| compound | space group | system | method | remark | formation energy [eV/atom] |
|---|---|---|---|---|---|
| Pb2YSbO6 | Fm-3m | - | DFT (PBEsol) | - | -1.93 |
| ZnGa2S2TeSe | #1 | - | HSE06 hybrid DFT | - | -0.72 |
| Rb2K2AuBr2Cl | P2/m | - | DFT-LDA | - | -1.59 |
| Y4CoCuS2 | #38 | - | WC | - | -1.22 |
| Mg5S4Te | #82 | - | SevenNet-0 (machine-learned potential) | - | -1.29 |
| PbRhF6 | #166 | - | TM | doubtful: it includes the strain energy of another functional's geometry | -1.94 |
| Ti2WB2 | #127 | - | PET-MAD-S 1.6 (machine-learned potential) | - | -0.74 |
| Pb2CaNAs | P4/mmm | - | DFT (PBEsol) | - | -0.11 |
| Co5Ni3Ag2 | #38 | - | r2SCAN meta-GGA | doubtful: it includes the strain energy of another functional's geometry | 0.27 |
| WPo3Se8 | #166 | - | HSE06 hybrid DFT | doubtful: it includes the strain energy of another functional's geometry | -0.07 |
| In4P2BiSb | #6 | Pm order with 83% unlike pairs | LAK | doubtful: it includes the strain energy of another functional's geometry | -0.26 |
| ZrNbO4 | #47 | - | DFT (PBEsol) | - | -3.02 |
| TaWCo3Cu | R3m | - | AM05 | doubtful: it includes the strain energy of another functional's geometry | 0.01 |
| V2Mn4GeSi | #123 | - | PET-OMat-S (machine-learned potential) | - | -0.31 |
| MgTaRuCu | #216 | - | r2SCAN meta-GGA | - | -0.10 |
| Ni12AlBi3 | #123 | - | MS-PBEl | doubtful: it includes the strain energy of another functional's geometry | 0.02 |